Simulation summary

## tungsten chromium oxide WCrO₆ in P4/mmm, #123
PET-OMat-S (machine-learned potential) results
isotropic shear modulus μ (Hill approximation): 98.56 GPa
Hill Young's modulus EH: 239.9 GPa
elastic stiffness c11: 441.5 GPa
elastic stiffness c12: 15.34 GPa
elastic stiffness c13: 0.80 GPa
elastic stiffness c33: 361.8 GPa

## Hg₂Cd₅S₆Te in R3m, #160
Stillinger-Weber (force field) results
isotropic shear modulus μ (Hill approximation): 31.68 GPa
Hill Young's modulus EH: 81.05 GPa
elastic stiffness c11: 107.3 GPa
elastic stiffness c12: 40.28 GPa
elastic stiffness c13: 36.65 GPa
elastic stiffness c33: 109.1 GPa

## Cr3Fe3Ge2 in P-6m2
MACE-MPA-0 (machine-learned potential) results
isotropic shear modulus μ (Hill approximation): 53.80 GPa
Hill Young's modulus EH: 143.8 GPa
elastic stiffness c11: 238.3 GPa
elastic stiffness c12: 134.6 GPa
elastic stiffness c13: 84.87 GPa
elastic stiffness c33: 240.9 GPa

## rhenium manganese aluminum silicide ReMnAl₂Si₂ in P4̄m2, #115
PET-OMat-S (machine-learned potential) results
remark: not the ground state
isotropic shear modulus μ (Hill approximation): 61.96 GPa
Hill Young's modulus EH: 162.1 GPa
elastic stiffness c11: 223.0 GPa
elastic stiffness c12: 83.52 GPa
elastic stiffness c13: 91.86 GPa
elastic stiffness c33: 296.8 GPa

## TiN in Fm-3m, on the lattice of ZrN
MACE-MPA-0 (machine-learned potential) results
isotropic shear modulus μ (Hill approximation): 62.15 GPa
Hill Young's modulus EH: 152.4 GPa
elastic stiffness c11: 125.5 GPa
elastic stiffness c12: 76.31 GPa
elastic stiffness c44: 113.4 GPa
ν (Hill average): 0.226
measured: unstrained TiN (NaCl type, Fm-3m): Young's modulus = 390 GPa; unstrained TiN (cubic, Fm-3m): shear modulus = 192 GPa, Poisson's ratio = 0.19

## FeCoPdAu in Pmmm
EAM (force field) results
isotropic shear modulus μ (Hill approximation): 52.07 GPa
Hill Young's modulus EH: 142.1 GPa
ν (Hill average): 0.364
polycrystalline longitudinal elastic wave velocity vl: 4.381 km s⁻¹
transverse sound velocity vt of the polycrystalline aggregate: 2.024 km s⁻¹
elastic Debye temperature θD: 284.0 K

## CaMg2Bi2 in P-3m1
GGA-PBEsol results
isotropic shear modulus μ (Hill approximation): 23.97 GPa
Hill Young's modulus EH: 59.49 GPa
elastic stiffness c11: 72.59 GPa
elastic stiffness c12: 26.38 GPa
elastic stiffness c13: 21.42 GPa

## half-Heusler CdCuSb
PET-OMat-S (machine-learned potential) results
isotropic shear modulus μ (Hill approximation): 26.24 GPa
Hill Young's modulus EH: 70.00 GPa
elastic stiffness c11: 103.0 GPa
elastic stiffness c12: 53.82 GPa
elastic stiffness c44: 27.42 GPa
ν (Hill average): 0.334